Computed values

Within r²SCAN+rVV10, CaIn2As2(10-11) (space group R-3m) (top layer a half layer of Ca, then As) is found to have a direction-averaged surface stress (tensile positive) of -0.1 N/m.
A Eu substitutional on Tm in thulium oxyiodide (space group P4/nmm) (optimal growth conditions for forming the defect) was studied in r²SCAN+rVV10 with HSE06 band edges, where its defect formation energy at mid-gap equals 0.51 eV.